At the LDA level, TcN [P63/mmc] (remark: doubtful: it includes the strain energy of another functional's geometry) shows a ΔH_f of -0.30 eV atom⁻¹.

At the r²SCAN+D4 level, P2O3 [Fd-3m] shows a ΔH_f of -1.66 eV atom⁻¹. When P4O6 (P21/m) is measured, the formation enthalpy is -1640.1 kJ/mol, or -1.6998 eV/atom (derived using P4O10 formation enthalpy of -2983.1 kJ/mol).

At the PBE level, InBP2 [P3m1] shows a ΔH_f of 0.16 eV atom⁻¹.

According to r²SCAN, AlTaO4 [Cmmm] (remark: doubtful: it includes the strain energy of another functional's geometry) has a ΔH_f of -3.19 eV atom⁻¹.

According to PBEsol, MgGa2H8 [P-3m1] (remark: doubtful: it includes the strain energy of another functional's geometry) has a ΔH_f of -0.01 eV atom⁻¹.

At the PBEsol level, a two-dimensional crystal of As4Se3S3 shows a ΔH_f of -0.07 eV atom⁻¹.

At the SevenNet-0 (machine-learned potential) level, MgSiO3 [Cm] (remark: doubtful: it relaxed to a cell whose proportions differ from the given one's by over 8%) shows a ΔH_f of -2.51 eV atom⁻¹. When MgSiO3 (phase not stated) is measured, the formation enthalpy is -3.211 eV/atom (298 K).

At the PBE level, BiNbSi2 [P63mc] (remark: doubtful: it includes the strain energy of another functional's geometry) shows a ΔH_f of 0.68 eV atom⁻¹.

At the revPBE level, Sn3GeSi2N8 [Pm] (remark: doubtful: it includes the strain energy of another functional's geometry) shows a ΔH_f of 0.03 eV atom⁻¹.

At the SevenNet-l3i5 (machine-learned potential) level, CoFePd3Ni3 [P-4m2] shows a ΔH_f of 0.01 eV atom⁻¹.

According to PET-MAD-S 1.6 (machine-learned potential), Hf4Zr4C3N5 [Cm] has a ΔH_f of -1.69 eV atom⁻¹.

According to r²SCAN, YSc2InN4 [P2/m] has a ΔH_f of -1.56 eV atom⁻¹.